Calculated properties

* (101)-oriented YPt$_{5}$Al$_{2}$ surface (space group I4/mmm, no. 139), top layer Pt, then Pt and Al and, on the other side, top layer Pt, then Al, Pt and Y: DFT-r2SCAN mean surface excess energy per unit area 1.89 J/m², directionally averaged mean tensile surface stress f 1.8 N/m
* SrRh2F11 (space group I4/mcm), (110) surface, ending in F (out of Rh2F4) over RhF4 and, on the other side, ending in 4 F over Rh2F3 (out of Rh2F4) and 4 F: DFT-r2SCAN mean surface excess energy per unit area 0.29 J/m², directionally averaged mean tensile surface stress f 0.4 N/m
* (0001)-oriented CePdTl surface (space group P$\bar{6}$2m, no. 189), top layer Pd$_{2}$Tl$_{3}$, then Ce$_{3}$Pd and, on the other side, top layer Ce$_{3}$Pd, then Pd$_{2}$Tl$_{3}$: DFT-r2SCAN mean surface excess energy per unit area 1.11 J/m², directionally averaged mean tensile surface stress f 0.8 N/m
* Sr3Ti2VO9 (space group C2/m), (110) surface, ending in half a plane of O over SrTiO: r2SCAN+U mean surface excess energy per unit area 1.19 J/m², directionally averaged mean tensile surface stress f -0.1 N/m
* Y2Pd2In (space group P4/mbm), (110) surface, ending in half a plane of Y over 2 In and, on the other side, ending in half a plane of Y over Pd: DFT-r2SCAN mean surface excess energy per unit area 1.34 J/m², directionally averaged mean tensile surface stress f 1.0 N/m
* Sr6Al7O16 (space group I-43d), (100) surface, ending in Al over SrO2 and, on the other side, ending in SrO2 over 2 O: DFT-r2SCAN mean surface excess energy per unit area 1.01 J/m², directionally averaged mean tensile surface stress f -0.1 N/m
* (10$\bar{1}$1)-oriented Sc$_{5}$Ti$_{3}$N$_{8}$ surface (space group R$\bar{3}$m, no. 166), top layer half a layer of Sc$_{2}$Ti$_{2}$, then 4 N: DFT-r2SCAN mean surface excess energy per unit area 3.28 J/m², directionally averaged mean tensile surface stress f -1.6 N/m
* (010)-oriented Hg$_{2}$CdSe$_{3}$ surface (space group Cc, no. 9), top layer HgCdSe$_{2}$, then HgCdSe$_{2}$ and, on the other side, top layer Hg$_{2}$Se$_{2}$, then HgCdSe$_{2}$: r2SCAN+rVV10 mean surface excess energy per unit area 0.35 J/m², directionally averaged mean tensile surface stress f 0.3 N/m
* BaSr3O4 (space group Pm-3m), (210) surface, ending in Sr2O2 over BaSrO2 and, on the other side, ending in BaSrO2 over Sr2O2: DFT-r2SCAN mean surface excess energy per unit area 0.78 J/m², energy separation of unfilled surface states below the conduction-band bottom 0.56 eV, directionally averaged mean tensile surface stress f 0.8 N/m
* (012)-oriented Cs$_{2}$In$_{2}$(Te$_{4}$O$_{10}$)(TeO$_{3}$)$_{2}$ surface (space group P$\bar{1}$, no. 2), top layer O, then half a layer of Te and Cs and, on the other side, top layer O, then half a layer of Te, O, O and O: DFT-r2SCAN mean surface excess energy per unit area 0.36 J/m², E − E$_{VBM}$ of occupied surface states 0.63 eV, directionally averaged mean tensile surface stress f 0.6 N/m
* AgAlTeSe (space group I212121), (110) surface, ending in AgAlTe2 over Se and, on the other side, ending in Se over AgAl: r2SCAN+rVV10 mean surface excess energy per unit area 0.47 J/m², directionally averaged mean tensile surface stress f 0.7 N/m
* (001)-oriented RhAu$_{2}$Zn$_{3}$ surface (space group P4/mmm, no. 123), top layer Zn, then Rh and, on the other side, top layer Au, then Zn and Au: DFT-r2SCAN mean surface excess energy per unit area 0.99 J/m², directionally averaged mean tensile surface stress f 1.1 N/m